Simulation summary

Calculations on Co4Ni3Ag (space group P-4m2) with GGA-PBEsol yield an atomic volume of 11.1 Å³ per atom. With r²SCAN, we obtain for V5Se4 (space group I4/m) (+0.75% biaxial strain in the (001) plane) a total energy per atom referenced to zero strain of 1.173 meV atom⁻¹ and a mean in-plane stress σ∥ (positive = tensile) of 1.764 GPa. Calculations on Rb2NiF5 (space group P4/mmm) (antiferromagnetic order between adjacent (001) planes) with HSE yield a max. atomic spin moment ms of 0.873 μ_B. Calculations on ZrNbSi4C6 (space group Pmm2) with r²SCAN yield a computed band gap Eg of 0.00 eV. Calculations on Ba6Zn2HgIn3 (space group Immm) with HSE yield a computed band gap Eg of 0.00 eV. With MACE-MPA-0 (machine-learned potential), we obtain for VWMoMn (space group P42/mmc) an elastic stiffness c44 of 92.10 GPa, a νH of 0.326, a polycrystalline longitudinal sound velocity of 6.057 km s⁻¹, a transverse sound velocity vt of the polycrystalline aggregate of 3.081 km s⁻¹ and a Debye temperature (elastic) of 423.2 K. Calculations on PdSiSe3 (space group C2/m) with evGW0@r2SCAN yield a computed direct gap Eg,dir of 2.428 eV. Calculations on C2H7ClN4O4S (space group P-1) with HSE06+D3 yield a length of lattice vector a of 5.788 Å, a lattice parameter b of 8.502 Å, a c lattice constant of 9.067 Å, a density of 1.808 g/cc and an avg. NN distance rNN of 1.189 Å.